Simulation summary

Compound; Space group; Case; Theory; Remark; Result
NaSr2AsI2; Pmmn; -; DFT (r2SCAN); -; "calculated density 4.12 g/cm3; cohesion energy 3.28 eV/atom"
AlMo3O6; R-3; -; DFT (r2SCAN); -; "calculated density 5.72 g/cm3; ΔE vs. competing phases 64 meV/atom; cohesion energy 5.94 eV/atom"
Co2PdAl4; I4/mmm; -; DFT (r2SCAN); -; atomic volume 14 Å3/atom
Cu5O4; Pmmm; -; r²SCAN+U; -; net magnetic moment μ 0.0 Bohr magnetons per atom
NiAs-type MnSb; P6_3/mmc; -; DFT (r2SCAN); -; bulk modulus 55 GPa
Nb2OTe2; P21/m; -; r²SCAN+rVV10; the magnetic order is undecided; net magnetic moment μ 0.0 Bohr magnetons per atom
AuSb2Xe2F12; P-1; -; hybrid DFT (HSE06); -; calculated electronic band gap 2.1 eV
Ca3MoO5; P-1; -; DFT (r2SCAN); the magnetic order is undecided; net magnetic moment μ 0.2 Bohr magnetons per atom
LaNbF7; P21/c; -; r²SCAN+rVV10; -; atomic volume 12 Å3/atom
Al3Sn2F17; C2/m; -; hybrid DFT (HSE06); -; calculated direct band gap 6.15 eV
BeNi3O4; R3m; -; hybrid DFT (HSE06); -; atomic volume 9 Å3/atom
Lu2Fe4GeSiC2; Amm2; double counting: fixed, bands: pbesol, kelvin: 600; PBEsol+DMFT at 600 K with a fixed double counting, paramagnetic; -; "DMFT gap in the paramagnetic phase 0.0 eV; DFT+DMFT mass enhancement factor 1.93; DMFT Sommerfeld coefficient Cel/T per formula unit 61.6 mJ/(mol K²); largest PM-state long-lived site magnetic moment along one axis calculated with DMFT 0.68 Bohr magnetons; largest DMFT instantaneous on-site magnetic moment (z component) 1.84 Bohr magnetons"
BaMgP2; Pnma; -; hybrid DFT (HSE06); -; calculated direct band gap 0.91 eV
Li2BeGeO4; Pc; -; hybrid DFT (HSE06); -; calculated electronic band gap 6.6 eV
SrCaAlNbO6; R3; -; DFT (r2SCAN); -; formation energy -3.3 eV/atom
CaIr3; P3m1; -; DFT (r2SCAN); -; atomic volume 17 Å3/atom